DFT results

YZr2Zn [P4mm] by DFT-PBEsol => DOS within ~0.4 eV of EF 1.063 states/eV per atom
MoV3Se8 [Pm] by rVV10 => DOS within ~0.4 eV of EF 0.514 states/eV per atom, spin polarization near EF -14.58 %, max. atomic spin moment ms 0.933 Bohr magnetons
ZrAuCu [P-6m2] by HSE03 => DOS within ~0.4 eV of EF 0.541 states/eV per atom
ordered W2.5Mo2.5Ge3 [P1] by DFT-r2SCAN => DOS within ~0.4 eV of EF 0.600 states/eV per atom
Si3C [Cmcm], neutral O interstitial, 32-atom cell by DFT (LDA) => DOS within ~0.4 eV of EF 0.107 states/eV per atom
Ti5Nb5Mo2 [C2/m], neutral Ti vacancy defect (next to 3 Mo, 8 Nb and 3 Ti), 36-atom cell by DFT-HSE06 => DOS within ~0.4 eV of EF 1.004 states/eV per atom
Cu7P [Fm-3m] by PBEsol+D3(BJ) => DOS within ~0.4 eV of EF 0.286 states/eV per atom
MoAg3S4 [Fmm2] by OFR2 => DOS within ~0.4 eV of EF 0.420 states/eV per atom
InSn [Pmmn], Zn substitutional on In, 25% Zn by DFT-HSE06 => DOS within ~0.4 eV of EF 0.435 states/eV per atom
W3VS4Se4 [P3m1], neutral S vacancy defect (site 2 of 4), 36-atom cell by HSE06+D3(BJ) => DOS within ~0.4 eV of EF 0.028 states/eV per atom, spin polarization near EF -38.32 %, total spin moment per cell 1 Bohr magnetons, max. atomic spin moment ms 0.309 Bohr magnetons
VAgGa [P4/nmm], Cr substitutional on vanadium, 1 in 8 by r2SCAN+rVV10 => DOS within ~0.4 eV of EF 0.445 states/eV per atom
CaMgSn6 [P4/mmm] by DFT (LDA) => DOS within ~0.4 eV of EF 0.463 states/eV per atom
Ti3Ru2Cu [P4/mmm], Au substituting for Cu, 1 in 4 by optB88-vdW => DOS within ~0.4 eV of EF 0.689 states/eV per atom
AgIn6Au5Sn3 [P1], neutral Au-on-In antisite (site 5 of 6), 30-atom cell by DFT-r2SCAN => DOS within ~0.4 eV of EF 0.336 states/eV per atom
Nb9Ni2Pt16 [C2/m], middle pair by r2SCAN+SOC => DOS within ~0.4 eV of EF 0.575 states/eV per atom
D019 MoIr3, Co substitutional on Ir, 1 in 18 by r2SCAN+rVV10 => DOS within ~0.4 eV of EF 0.634 states/eV per atom
Sr2AgCu3Sb4 [P-4m2], neutral Cu vacancy defect (5-fold site), 30-atom cell by TM => DOS within ~0.4 eV of EF 0.357 states/eV per atom
BaIrRhP2 [I-4m2], neutral Ir-on-Rh antisite, 25-atom cell by DFT-r2SCAN => DOS within ~0.4 eV of EF 0.501 states/eV per atom
Ca5Ge3O [Fmmm] by DFT-HSE06 => DOS within ~0.4 eV of EF 0.430 states/eV per atom
W2TiMoSe8 [Pmm2], neutral Se vacancy defect (next to 2 Ti and 1 W), 24-atom cell by r2SCAN+rVV10 (remark: doubtful: the average over energy may be far from the value at the Fermi level itself, and can even change the other way) => DOS within ~0.4 eV of EF 0.156 states/eV per atom
La6SnO12 [R-3], neutral O vacancy (next to 1 Sn), 38-atom cell by AM05 => DOS within ~0.4 eV of EF 0.869 states/eV per atom
La3NTeSe [P21/m] by DFT-HSE06 => DOS within ~0.4 eV of EF 0.360 states/eV per atom
C15 CaPd2 [Fd-3m], Na substituting for Ca, 12.5% Na by DFT-PBEsol => DOS within ~0.4 eV of EF 0.484 states/eV per atom
La3Ga3Al [P-1], Sr substitutional on La (next to 4 Al and 7 Ga), 1 in 12 by DFT-HSE06 => DOS within ~0.4 eV of EF 0.574 states/eV per atom
ordered InSn0.5Ge0.5Te2 [P2/m], Bi substitutional on Te (next to 2 Ge, 3 In and 1 Sn), 12.5% Bi by DFT-HSE06 => DOS within ~0.4 eV of EF 0.357 states/eV per atom
Sc2SnO2 [I4/mmm] by WC => DOS within ~0.4 eV of EF 0.168 states/eV per atom
ZrTa5C6 [Cmmm] by DFT-PBEsol => DOS within ~0.4 eV of EF 0.298 states/eV per atom
Zr3Cr2N5 [C2/m], neutral Zr vacancy defect (site 2 of 2), 30-atom cell by DFT-r2SCAN => DOS within ~0.4 eV of EF 0.207 states/eV per atom, spin polarization near EF -17.52 %, total spin moment per cell 14.65 Bohr magnetons, max. atomic spin moment ms 2.442 Bohr magnetons
SrLaPt2P2 [P-3m1], neutral Sr-on-La antisite, 24-atom cell by DFT-HSE06 => DOS within ~0.4 eV of EF 0.249 states/eV per atom
Mg3ScZr2 [C2/m], Hf substitutional on Zr (next to 3 Mg, 3 Sc and 6 Zr), 1 in 12 by MS-B86bl => DOS within ~0.4 eV of EF 0.895 states/eV per atom
HfPd5Zn [P4/mmm], neutral Hf vacancy, 28-atom cell by DFT-HSE06 => DOS within ~0.4 eV of EF 0.362 states/eV per atom
HfRu2FeC [P4/mmm], neutral Ru vacancy defect, 30-atom cell by DFT-PBEsol (remark: doubtful) => DOS within ~0.4 eV of EF 0.572 states/eV per atom, spin polarization near EF -1.32 %, total spin moment per cell 0.109 Bohr magnetons, max. atomic spin moment ms 0.555 Bohr magnetons